V₈Cr₃W [C2/m]
functional: HSE12s
cell volume per atom: 12.8 Å³/atom